DFT results

According to LAK, the (001) surface of Ge-I (17.3 Å film, hydrogen-capped) (remark: doubtful: it includes the strain energy of another functional's geometry) has a surface energy referenced to the bulk and molecular H<sub>2</sub> of 0.547 J/m².
According to r²SCAN, the neutral Mo vacancy in MoRuN<sub>2</sub> (P6<sub>3</sub>/mmc) (32-atom cell, from the pure elements) has a defect formation energy of 0.67 eV.
At the GGA-PBEsol level, ReWMoO<sub>9</sub> (P3m1) (remark: doubtful: the cell and its end members may not have kept one structure) shows a formation energy referenced to the P-3m1 phases of W<sub>2</sub>MoO<sub>9</sub> and Re<sub>2</sub>MoO<sub>9</sub> of -3.577 meV per atom.
According to GGA-PBE, substitutional Au on the Zn site in ZnSiN<sub>2</sub> (Cm) (under +3% of biaxial strain in the (11-20) plane (on the ordered crystal's own axes), 12.5% Au) has an a-axis length of 5.482 Å, a b of 3.013 Å, a unit cell dimension c of 5.429 Å, a mean dopant-site bond length (CN = 4) of 2.206 Å and a volume change per atom of -0.401 %.
At the r²SCAN level, TiHfCN (R3m) shows a mean density of states in a window of roughly ±0.2 eV centred on E<sub>F</sub> of 0.294 states/eV per atom and a mean Fermi velocity ⟨v<sub>F</sub>⟩ of 6.701 10⁵ m/s.
At the LDA level, Cd3STe2 (Cm) (remark: doubtful: it includes the strain energy of another functional's geometry) shows an enthalpy of formation of -0.41 eV atom⁻¹.
According to PET-MAD-S 1.6+D3(BJ) (machine-learned potential), a sheet of 3R-WS2 (R3m) (1 layer) has an energy of cleavage of 0.50 J/m².
According to r²SCAN, neutral interstitial Cu in ordered PbSe<sub>0.6</sub>Te<sub>0.4</sub> (C2/m) (30-atom cell, from the pure elements) (remark: doubtful: it includes the strain energy of another functional's geometry) has a defect formation energy of 1.52 eV.
According to HSE, zinc-blende GaAs has a theoretical energy band gap of 1.63 eV. As measured, GaAs (F-43m) has a band gap of 1.42 eV (300 K, bulk).
At the GGA-PBE level, substitutional O on the N site (next to 3 Ta and 3 W) in Ta<sub>3</sub>WN<sub>4</sub> (P-6m2) (6.25% O) shows an a-axis length of 2.937 Å, a unit cell dimension c of 11.65 Å, a mean dopant-site bond length (CN = 6) of 2.286 Å and a volume change per atom of 0.742 %.
According to GGA-PBEsol, a neutral Se-on-Ga antisite in a sheet of GaSe (36-atom cell) has a thickness d from the bottommost to the topmost atom of 4.929 Å, an average outward relaxation of the first-neighbor shell around the defect of 0.208 Å and a greatest distance moved by any host atom of 0.237 Å.
At the LDA level, the (100) surface of Mg<sub>2</sub>SnSiN<sub>4</sub> (I-4) (9.4 Å film) shows an EA of 5.11 eV.